Calculated properties

Si substituting for Ti at the coincidence interface of C54 TiSi2(001) with two sheets of graphene, most stable site, one antisite atom per 0.59 nm², matched at 1:4 surface cells, rotated by 0.1°, graphene strained by -2.8% and -3.4%, with a the shortest axis and c the longest
functional: r2SCAN+rVV10
remark: an idealized interface, with no sites tried inside the graphene
minimum Si-Si interatomic distance measured from the antisite atom: 2.42 Å
nearest-neighbour Si-Ti distance of the antisite atom: 2.57 Å
Bader charge of the Si antisite: -0.44 e
Voronoi polyhedron volume, Si antisite: 17.2 Å3

Si substituting for W at the coincidence interface of tetragonal WSi2(110) with Si-terminated 3C-SiC(111), most stable site, one antisite atom per 0.71 nm², matched at 4:9 surface cells, rotated by 0.2°, SiC strained by -1.7% and -2.5%
functional: r2SCAN meta-GGA
remark: an idealized interface, with no sites tried inside the SiC
minimum Si-Si interatomic distance measured from the antisite atom: 2.44 Å
nearest-neighbour Si-W distance of the antisite atom: 2.82 Å
Bader charge of the Si antisite: -0.22 e
Voronoi polyhedron volume, Si antisite: 15.3 Å3

Si substituting for Mo at the coincidence interface of tetragonal MoSi2(110) with two sheets of graphene, most stable site, one antisite atom per 0.71 nm², matched at 4:13 surface cells, rotated by 13.9°, graphene strained by 2.1% and 1.8%
functional: r2SCAN+rVV10
remark: an idealized interface, with no sites tried inside the graphene
minimum Si-Si interatomic distance measured from the antisite atom: 2.51 Å
nearest-neighbour Si-Mo distance of the antisite atom: 3.02 Å
Bader charge of the Si antisite: -0.19 e
Voronoi polyhedron volume, Si antisite: 16.9 Å3